Simulation summary

Task: estimate the r2SCAN+rVV10 result for Mg8MoCd7GaSn15As32 [P1].
Answer: average volume per atom 27.3 Å³ per atom